First-principles data

CaNiSn$_{2}$ (Cmcm)
functional: r2SCAN meta-GGA
Ni quadrupolar coupling magnitude: 8.54 MHz
frequency of the uppermost Ni NQR line: 4.28 MHz
V$_{zz}$ at the Sn nucleus: 13.0 ×10²¹ V/m²
η of the EFG at Sn: 0.41

Zr$_{3}$Pd$_{4}$Ge$_{2}$Si$_{2}$ (Immm)
functional: r2SCAN meta-GGA
absorptive part of the interband relative permittivity at 3 eV: 16
absorptive part of the interband relative permittivity at 5 eV: 9.5

ScRuRhAl (Pmmm)
functional: r2SCAN meta-GGA
average imaginary part of the interband relative permittivity (800–2500 nm): 20

Li$_{8}$N$_{2}$Te (I4$_{1}$md)
functional: r2SCAN meta-GGA
band gap pressure coefficient: 5.3 meV/GPa
calculated volumetric deformation potential of the energy gap: -0.26 eV
modulus of hydrostatic compression: 50.1 GPa